Calculated properties

Task: estimate the DFT (LDA) result for BaPbHf2O6 (P4/mmm).
Answer: single-crystal elastic constant C33 382.0 GPa, single-crystal elastic constant C44 81.78 GPa, Poisson's ratio from the Hill-averaged bulk and shear moduli 0.270, polycrystalline longitudinal sound velocity 5.843 km/s, polycrystalline transverse sound velocity 3.280 km/s and Debye characteristic temperature from elastic data 453.1 K

Task: estimate the DFT (LDA) result for the lead zinc sulfide PbZnS$_{2}$ (R$\bar{3}$m).
Answer: single-crystal elastic constant C33 26.48 GPa and single-crystal elastic constant C44 8.23 GPa

Task: estimate the r2SCAN+D3(BJ) result for the indium gallium sulfide InGaS$_{2}$ (P$\bar{6}$m2).
Answer: single-crystal elastic constant C33 43.20 GPa, single-crystal elastic constant C44 9.08 GPa and Poisson's ratio from the Hill-averaged bulk and shear moduli 0.258

Task: estimate the rVV10 result for the tungsten molybdenum sulfide W$_{3}$MoS$_{8}$ (P$\bar{6}$m2).
Answer: single-crystal elastic constant C33 57.19 GPa and single-crystal elastic constant C44 14.21 GPa

Q: What does DFT-PBEsol give for the cadmium zinc oxide CdZn$_{5}$O$_{6}$ (P3m1)?
A: The single-crystal elastic constant C33 is 216.0 GPa, the single-crystal elastic constant C44 is 26.62 GPa, the Poisson's ratio from the Hill-averaged bulk and shear moduli is 0.384, the polycrystalline longitudinal sound velocity is 5.488 km/s, the polycrystalline transverse sound velocity is 2.378 km/s and the Debye characteristic temperature from elastic data is 345.4 K.

Q: What does GFN1-xTB (tight binding) give for Si$_{7}$C$_{3}$ (R3m) (remark: doubtful: it relaxed to a cell whose proportions differ from the given one's by over 8%)?
A: The single-crystal elastic constant C33 is 301.6 GPa, the single-crystal elastic constant C44 is 59.09 GPa, the Poisson's ratio from the Hill-averaged bulk and shear moduli is 0.269, the Vickers hardness (empirical model) is 10.66 GPa, the polycrystalline longitudinal sound velocity is 9.351 km/s and the polycrystalline transverse sound velocity is 5.256 km/s.

Q: What does DFT-r2SCAN give for HgZn3S3Se (P3m1)?
A: The single-crystal elastic constant C33 is 137.1 GPa, the single-crystal elastic constant C44 is 22.40 GPa, the Poisson's ratio from the Hill-averaged bulk and shear moduli is 0.326, the polycrystalline longitudinal sound velocity is 4.370 km/s, the polycrystalline transverse sound velocity is 2.221 km/s and the Debye characteristic temperature from elastic data is 265.2 K.

Task: estimate the DFT-PBE result for copper indium sulfide (CuInS$_{2}$) (P6$_{3}$/mmc).
Answer: single-crystal elastic constant C33 197.0 GPa, single-crystal elastic constant C44 4.67 GPa and Poisson's ratio from the Hill-averaged bulk and shear moduli 0.384

Task: estimate the DFT-r2SCAN result for wurtzite aluminum antimonide.
Answer: single-crystal elastic constant C33 119.2 GPa and single-crystal elastic constant C44 25.74 GPa

Q: What does DFT-PBE give for the indium gallium nitride InGaN$_{2}$ (P3m1)?
A: The single-crystal elastic constant C33 is 284.8 GPa, the single-crystal elastic constant C44 is 59.14 GPa, the Poisson's ratio from the Hill-averaged bulk and shear moduli is 0.285, the Vickers hardness (empirical model) is 10.49 GPa, the polycrystalline longitudinal sound velocity is 6.038 km/s and the polycrystalline transverse sound velocity is 3.308 km/s.

Task: estimate the DFT-PBE result for the lead cadmium sulfide PbCdS$_{2}$ (P4/mmm).
Answer: single-crystal elastic constant C33 119.5 GPa, single-crystal elastic constant C44 22.15 GPa, Poisson's ratio from the Hill-averaged bulk and shear moduli 0.281, polycrystalline longitudinal sound velocity 3.848 km/s, polycrystalline transverse sound velocity 2.123 km/s and Debye characteristic temperature from elastic data 243.2 K

Task: estimate the DFT (LDA) result for InBP$_{2}$ (R3m).
Answer: single-crystal elastic constant C33 251.2 GPa, single-crystal elastic constant C44 42.98 GPa, Poisson's ratio from the Hill-averaged bulk and shear moduli 0.290, Vickers hardness (empirical model) 6.686 GPa, polycrystalline longitudinal sound velocity 5.806 km/s and polycrystalline transverse sound velocity 3.159 km/s